DFT results

Within HISS, the (110) facet of MgN2Zr in I41/amd (14.1 Å film) is found to have an electron affinity of 2.3 eV.
Within vdW-DF-C09, Si2Ta2V in P4/mbm (remark: doubtful: it includes the strain energy of another functional's geometry) is found to have an energy of formation of -0.6 eV/atom.
Ge2Ir2Pr in P4/nmm was studied in PBEsol+SOC, where its net moment equals 0.4 μB/atom.
Within MACE-MPA-0 (machine-learned potential), MnRu2Sb in Fm-3m is found to have a volume of 15 Å³/atom.